Compound	Space group	System	Theory	Average distance from each atom to its closest neighbor [Å]	Slab thickness between the outermost nuclei [Å]	Minimum atomic pair distance r_min [Å]
SnInCu₂ (001)	No. 59	21.3 Å film	r2SCAN	2.576	19.72	2.466